Simulation summary

When As2S2Se (space group R3m) is calculated with HSE06+D3, the volume per atom is 21.0 Å3/atom.
We ran DFT-PBEsol on BeCd2Te2Se (space group Cm, #8) and found that its E_f is -0.34 eV atom⁻¹.
We ran DFT-PBEsol on Au2CdSiSe2Te2 (space group Fmm2, #42) and found that its density ρ is 7.165 g/cm³, its average nearest-neighbor distance is 2.499 angstrom, its lattice parameter a is 8.574 angstrom, its b lattice parameter is 8.684 angstrom, its lattice parameter c is 11.80 angstrom and its mean distance d_avg of the 4 nearest atoms from the Au site is 2.633 angstrom.
We ran DFT-r2SCAN on FeCo5Pd (space group R3m, #160) and found that its electronic density of states near the Fermi level (within about 0.2 eV) is 0.862 states/eV per atom, its spin polarization around the Fermi energy is -68.29 % and its highest spin magnetic moment among all atomic sites is 2.830 μ_B.
When NbPtSi (space group Imma) is calculated with DFT-r2SCAN, the electronic density of states near the Fermi level (within about 0.2 eV) is 0.415 states/eV per atom.
We ran DFT (LDA) on Zr2SnSe6 (space group C2/m, #12) (remark: doubtful: it includes the strain energy of another functional's geometry) and found that its E_f is -0.99 eV atom⁻¹.
When Al5B2P2As5 (space group R3m, #160) (ε_biax = +2% in the (0001) plane) is calculated with DFT-PBEsol, the E(ε) − E(0) is 8.048 meV per atom and the avg. in-plane stress (+ = tension) is 3.219 GPa.
When Co3Si (space group P6_3/mmc, #194) ([1-100] axis strained by +3%, remaining dimensions unchanged) is calculated with DFT-r2SCAN, the electronic density of states near the Fermi level (within about 0.2 eV) is 0.964 states/eV per atom, the E(ε) − E(0) is 12.76 meV per atom and the uniaxial tensile stress (negative in compression) is 12.83 GPa.
We ran DFT-r2SCAN on VMnCo4Ga2 (space group R-3m, #166) (ε_biax = +1.5% in the (0001) plane) and found that its out-of-plane strain normal to (0001) is -0.789 %.
We ran DFT-PBEsol on Mg2Zn5O7 (space group Imm2, #44) (Imm2 ordered phase, 48% dissimilar pairs) and found that its volume per atom is 11.8 Å3/atom.
We ran DD-RSH-CAM on C4H2N4S4 (space group C2/c, #15) (under 3 GPa pressure) and found that its calculated minimum direct band gap is 5.444 eV.
We ran r2SCAN+D3(BJ) on C3HClTe3 (space group P21/c) and found that its CBM effective mass is 1.37 m₀.